Q: What does DFT (r2SCAN) give for the noncentrosymmetric orthorhombic Pca2₁ polymorph of Hf$_{0.5}$Zr$_{0.5}$O$_{2}$ ((011) film at +2% biaxial strain, one quasi-random Hf16Zr16O64 cell, single domain, axis 1 the long one and 3 along the polarization as counted from fluorite) (remark: not checked against measurements)?
A: The clamped-film piezoelectric coefficient d$_{33}$,f along the film normal is -3.19 pm/V.

Task: estimate the r²SCAN+rVV10 result for polar Pca2₁ Hf$_{0.5}$Zr$_{0.5}$O$_{2}$ containing Sc on 12.5% of cation sites together with compensating O-site vacancies on 3.12% of O sites ((001) film at +2% biaxial strain, one quasi-random Hf14Zr14Sc4O62 cell, single domain, axis 1 the long one and 3 along the polarization as counted from fluorite) (remark: not checked against measurements).
Answer: clamped-film piezoelectric coefficient d$_{33}$,f along the film normal -4.27 pm/V

Q: What does DFT (r2SCAN) give for wurtzite GaN with Sr on 25% of the cation sites and Hf on 25% of the cation sites (stress-free, one quasi-random Ga24Sr12Hf12N48 cell, single domain) (remark: the same calculation in r2SCAN+rVV10 missed its lab check)?
A: The piezoelectric strain coefficient d33,f of a laterally clamped film, along c is 9.39 pm/V.

Q: What does DFT-LDA give for polar Pca2₁ ZrO$_{2}$ containing Mg on 3.12% of cation sites together with compensating O-site vacancies on 1.56% of O sites ((001) film at -1% biaxial strain, one quasi-random Zr31MgO63 cell, single domain, axis 1 the long one and 3 along the polarization as counted from fluorite) (remark: not checked against measurements)?
A: The clamped-film piezoelectric coefficient d$_{33}$,f along the film normal is -3.30 pm/V.

Task: estimate the DFT (PBEsol) result for polar Pca2₁ Hf$_{0.5}$Zr$_{0.5}$O$_{2}$ containing Sb on 18.8% of cation sites together with compensating O-site vacancies on 4.69% of O sites (stress-free, one quasi-random Hf13Zr13Sb6O61 cell, single domain, axis 1 the long one and 3 along the polarization as counted from fluorite) (remark: not checked against measurements).
Answer: piezoelectric strain coefficient d33,f of a laterally clamped film, along c -3.65 pm/V

Task: estimate the DFT-LDA result for polar Pca2₁ ZrO$_{2}$ containing Sr on 3.12% of cation sites together with compensating O-site vacancies on 1.56% of O sites ((111) film at +3% biaxial strain, one quasi-random Zr31SrO63 cell, single domain, axis 1 the long one and 3 along the polarization as counted from fluorite) (remark: not checked against measurements).
Answer: clamped-film piezoelectric coefficient d$_{33}$,f along the film normal 12.22 pm/V

Task: estimate the DFT (r2SCAN) result for wurtzite Al0.75Sc0.25N with Y on 16.7% of the cation sites ((0001) film at +2% biaxial strain, one quasi-random Al28Sc12Y8N48 cell, single domain) (remark: the same calculation in r2SCAN+rVV10 missed its lab check).
Answer: clamped-film piezoelectric coefficient d$_{33}$,f along the film normal 17.67 pm/V

Task: estimate the DFT (PBEsol) result for wurtzite AlN with 8.33% La on the cation sublattice ((0001) film at -1% biaxial strain, one quasi-random Al44La4N48 cell, single domain) (remark: the same calculation in r2SCAN+rVV10 missed its lab check).
Answer: clamped-film piezoelectric coefficient d$_{33}$,f along the film normal 4.29 pm/V